1. silicon(IV) oxide (#152), α-quartz phase, tensile loading in the [2-1-10] direction, remaining stresses relaxed to zero: r2SCAN energy relative to the unstrained structure at 1% tensile strain 0.3 meV atom⁻¹, energy relative to the unstrained structure at 2.5% tensile strain 1.9 meV atom⁻¹, energy relative to the unstrained structure at 5% tensile strain 7.8 meV atom⁻¹, energy relative to the unstrained structure at 7.5% tensile strain 18.6 meV atom⁻¹, energy relative to the unstrained structure at 10% tensile strain 35.4 meV atom⁻¹, energy relative to the unstrained structure at 12.5% tensile strain 58.7 meV atom⁻¹
2. tantalum(III) nitride (#187), WC prototype, [10-11] tensile loading, all other stresses zero: r2SCAN energy relative to the unstrained structure at 1% tensile strain 1.9 meV atom⁻¹, energy relative to the unstrained structure at 2.5% tensile strain 11.6 meV atom⁻¹, energy relative to the unstrained structure at 5% tensile strain 43.9 meV atom⁻¹, energy relative to the unstrained structure at 7.5% tensile strain 92.0 meV atom⁻¹, energy relative to the unstrained structure at 10% tensile strain 150.2 meV atom⁻¹, energy relative to the unstrained structure at 11.7% tensile strain 193.0 meV atom⁻¹